Calculated properties

Within rev-vdW-DF2, acac adsorbed on Pt(111) (acac: acetylacetonate) is found to have a smallest bond length between O of the adsorbate and Pt of the surface of 2.07 Å, a smallest bond length between C of the adsorbate and Pt of the surface of 2.09 Å, a max. C-C bond length (adsorbate) of 1.54 Å and a longest C-O bond length in the adsorbate of 1.34 Å.